{"compound": "Ag4CaBi2", "space_group": "R-3m", "method": "r²SCAN", "remark": "without LO-TO splitting", "highest Γ-point phonon frequency [1/cm]": 147}
{"compound": "BaSSe", "space_group": "Cmcm", "method": "DFT-LDA", "harmonic average of the effective mass of holes over crystal directions [mₑ]": 0.477}